Simulation summary

We ran r²SCAN on C2ZnZr4 (#63) and found that its mean atomic volume is 16.4 Å3/atom.
When Pd9PtSc2 (#123) is calculated with r²SCAN, the mean atomic volume is 15.4 Å3/atom.
When Cl6CsK3Rb2 (#12) is calculated with r²SCAN+rVV10, the mean atomic volume is 33.6 Å3/atom.
We ran r²SCAN+rVV10 on Ba3LiS6U (#167) and found that its mean atomic volume is 27.1 Å3/atom.
When As3MnRh6Si (#187) is calculated with r²SCAN, the mean atomic volume is 14.7 Å3/atom.
When BiLi2Na (#225) is calculated with r²SCAN, the mean atomic volume is 21.1 Å3/atom.
When AgBa2MgZn2 (#72) is calculated with r²SCAN, the mean atomic volume is 30.0 Å3/atom.
When AgCu4La2Sn3 (#115) is calculated with r²SCAN, the mean atomic volume is 21.0 Å3/atom.
When Cs2TlVSe4 (I-42m) is calculated with r²SCAN+rVV10, the mean atomic volume is 34.5 Å3/atom.
We ran r²SCAN on BaGaSiSr (#38) and found that its mean atomic volume is 32.0 Å3/atom.
When BiGe2Te3Y6 (#12) is calculated with r²SCAN+rVV10, the mean atomic volume is 28.4 Å3/atom.
When Cu4FePd4 (#139) is calculated with r²SCAN, the mean atomic volume is 13.2 Å3/atom.
We ran r²SCAN on Al2RuTi (#216) and found that its mean atomic volume is 14.3 Å3/atom.
We ran r²SCAN on RhV5W4 (#123) and found that its mean atomic volume is 14.3 Å3/atom.
When Ag2CoLa6 (#14) is calculated with r²SCAN, the mean atomic volume is 31.6 Å3/atom.
We ran r²SCAN+rVV10 on AlBr5Ge (#9) and found that its mean atomic volume is 33.1 Å3/atom.